Computed values

NiZn (P4/mmm) (constrained to the PdZn lattice) was studied in PET-OMat-S (machine-learned potential), where its B0 equals 46 GPa.
CaZn₃O₄ (Amm2) was studied in SevenNet-l3i5 (machine-learned potential), where its B0 equals 99 GPa.
Within MACE-MPA-0 (machine-learned potential), HfTa₂NbN₄ (P3m1) (P3m1 chemical order, 10% hetero-pairs) is found to have a B0 of 329 GPa.
InGaAlN₃ (Imm2) was studied in PET-OMat-S (machine-learned potential), where its B0 equals 156 GPa.
Within DFT (LDA), Bi2SbTe3 (P3m1) is found to have a B0 of 44 GPa.
SrPbSn₂O₆ (P4/mmm) was studied in SevenNet-0 (machine-learned potential), where its B0 equals 144 GPa.
Eu₂AgCuSb₂ (P6̄m2) was studied in MACE-MPA-0 (machine-learned potential), where its B0 equals 52 GPa.
NbTiCr₂N₂ (P4mm) was studied in PET-OMat-S (machine-learned potential), where its B0 equals 258 GPa.